DFT results

A freestanding sheet of WSeTe (space group P-3m1, no. 164) (1-layer) was studied in rev-vdW-DF2 (remark: doubtful), where its E_vac − E_VBM equals 5.50 eV.
Within PBE0@PBE, zinc metaphosphate (ZnP2O6) (space group C2/c, no. 15) is found to have a calculated band gap of 7.47 eV.
Ni2AuIn2 (space group P3m1, no. 156) was studied in MACE-MPA-0 (machine-learned potential), where its min. optical phonon freq. at Γ (imag. as negative) equals 76.15 1/cm.
A tantalum-on-hafnium substitution (Ta_Hf) in ordered Hf0.2Ti0.8N (space group R-3m, no. 166) (on 1 of 4 sublattice sites) was studied in r2SCAN+SOC (remark: doubtful: it includes the strain energy of another functional's geometry), where its substitutional energy equals 1.48 eV.
Within GGA-PBEsol, Si4C3Ge(010) surface (space group Cm, no. 8) (8.0 Å thick layer) is found to have a CBM depth below vacuum of 4.29 eV.
ordered Sn0.5Ge0.5O2(100) surface (space group Pmn2_1, no. 31) (6.2 Å thick layer) was studied in GGA-PBE, where its CBM depth below vacuum equals 6.36 eV.
A cobalt-on-iron substitution (Co_Fe) in L12-ordered Fe3Pt (dopant: Co, 16.7%) was studied in GGA-PBE, where its average DOS within approximately ±0.4 eV of the Fermi level equals 1.043 states/eV per atom, its spin polarisation in the vicinity of the Fermi level equals -50.76 %, its total spin moment per cell equals 15.92 μ_B and its largest single-site spin moment (m_max) equals 2.723 μ_B.
CdZn2Se3(11-20) surface (space group P3m1, no. 156) (6.2 Å thick layer) was studied in PET-OMAD-S (machine-learned potential), where its surface energy σ equals 0.37 J m-2.
Within GGA-PBEsol, GeSnSiN4 (space group Pm, no. 6) (remark: doubtful) is found to have a hole eff. mass (directional harmonic avg.) of 1.766 mₑ.
Within HSE06@PBE, GeSi2N4(010) surface (space group P2_1/m, no. 11) (7.4 Å thick layer) is found to have a calculated band gap of 2.25 eV.
A neutral vacant iodine site (Va_I) in K3ClI2 (space group C2/m, no. 12) (+2.4% biaxial epitaxial strain on (11-20) (ordered-phase indexing), 24-atom simulation cell) was studied in GGA-PBEsol, where its mean radial shift ⟨Δr⟩ of the defect's first neighbours (negative if inward) equals -0.016 Å and its max. displacement of host atoms equals 0.036 Å.
Within GGA-PBEsol, a neutral vacant zinc site (Va_Zn) in Be3ZnO4 (space group I-42m, no. 121) (40-atom simulation cell, +0.5% equibiaxial strain parallel to (001)) is found to have a total spin moment per cell of 2 μ_B and a largest single-site spin moment (m_max) of 0.272 μ_B.